Computed values

* H_i in the interfacial region of GeO2 on Ge(111), d = 6.2 Å into Ge from interface 1, 2-fold Ge coordination for q = +1, 1-fold for q = -1: HSE06 (remark: one site in one model; a metastable level; this method missed its lab check) transition level above valence band of Ge (+1/0) 0.51 eV, transition level below conduction band of Ge (+1/0) 0.16 eV, transition level above valence band of amorphous GeO2 (+1/0) 3.76 eV, transition level below conduction band of amorphous GeO2 (+1/0) 1.43 eV, transition level above valence band of Ge (0/-1) 0.13 eV, transition level below conduction band of Ge (0/-1) 0.54 eV